{"formula": "anatase TiO2", "case": "Mo in an interstitial position (Mo(i))", "xc": "HSE06", "remark": "a lower state may be missing; an unsure finite-size correction; this method missed its lab check on levels", "emission width at 300 K (hole capture at charge +5) [eV]": 0.66}
{"formula": "CoSi2", "sg": "Fm-3m", "case": "Co antisite on the Si site (CoSi)", "xc": "PBEsol + dilute-defect thermodynamics", "remark": "not checked against measurements", "effective (Arrhenius) formation energy at 300 °C (stoichiometric crystal) [eV]": 2.69, "effective (Arrhenius) formation energy at 300 °C (0.2 at.% excess Co) [eV]": 1.81, "effective (Arrhenius) formation energy at 300 °C (0.2 at.% excess Si) [eV]": 3.21}